formula, space group, system, theory, remark, result
cubic PbFeRu2, Fm-3m, -, PBE, -, lowest optical phonon at the zone centre (negative if imaginary) 159.9 cm⁻¹
Cs2Sr2Cl3I3, P-4m2, -, PET-OMAD-S (machine-learned potential), -, lowest optical phonon at the zone centre (negative if imaginary) -31.85 cm⁻¹
rock-salt TiN, Fm-3m, +0.5% uniaxial strain along [110], GFN1-xTB (tight binding), -, lowest optical phonon at the zone centre (negative if imaginary) 284.2 cm⁻¹
cubic InMgLi2, Fm-3m, -, PBEsol, -, lowest optical phonon at the zone centre (negative if imaginary) 153.0 cm⁻¹
perovskite TaKO3, -, +1.6% equibiaxial strain in (111), PBEsol, doubtful, lowest optical phonon at the zone centre (negative if imaginary) -49.25 cm⁻¹
cubic Cs3AlF6, Fm-3m, +1% uniaxial strain along [111], PBEsol, -, lowest optical phonon at the zone centre (negative if imaginary) -47.84 cm⁻¹; mean electronic relative permittivity 2.332; long-wavelength refractive index (mean over directions) 1.527; birefringence (extraordinary less ordinary index) -0.002
rhombohedral ordered InP0.5As0.5, R3m, -, PET-OMAD-S (machine-learned potential), -, lowest optical phonon at the zone centre (negative if imaginary) 47.39 cm⁻¹
rhombohedral Ga2InYO6, R3, with the lattice vectors of ScInGa2O6, PBEsol, -, lowest optical phonon at the zone centre (negative if imaginary) 139.7 cm⁻¹; mean electronic relative permittivity 4.393; long-wavelength refractive index (mean over directions) 2.096; birefringence (extraordinary less ordinary index) -0.063
Mo2SiGe3, Amm2, -, PET-OMat-S (machine-learned potential), -, lowest optical phonon at the zone centre (negative if imaginary) 144.2 cm⁻¹
trigonal ZnHgCdS3, P3m1, +2% equibiaxial strain in (0001), PET-MAD-S 1.6 (machine-learned potential), -, lowest optical phonon at the zone centre (negative if imaginary) 28.35 cm⁻¹
marcasite-type RuSb2, Pnnm, -, PBE, -, lowest optical phonon at the zone centre (negative if imaginary) 82.83 cm⁻¹
cubic CuIn2, Fm-3m, uniaxial [001] strain of -0.8%, LDA, -, lowest optical phonon at the zone centre (negative if imaginary) 126.5 cm⁻¹